Simulation summary

one Zr atom on free-standing graphene with a divacancy rebuilt as three pentagons and three heptagons by HSE06+rVV10 on r²SCAN+rVV10 geometries (remark: not checked against measurements; a trap on the path costs more to leave; assumes that the spin changes freely) => out-of-plane migration barrier through the layer from the landing site 4.50 eV
reaction SiH3N(CH3)2* → N(CH3)2* + SiH3* on Co/Si-terminated CoSi(100) precovered with 3.2 Me-amd per nm², 1.56 nm² cell, Me-amd: N,N'-dimethylacetamidinate by r²SCAN+rVV10//rev-vdW-DF2 (remark: the same calculation in rev-vdW-DF2 missed its lab check on clean surfaces' barriers; the layer has a lower arrangement that the search missed; the energy of spin polarization is rev-vdW-DF2's; only an estimate, as no saddle converged; the slab's lower magnetic state isn't used; the clean surface's cell may differ in width) => ETS(covered) − ETS(clean), both relative to the gas phase 2.45 eV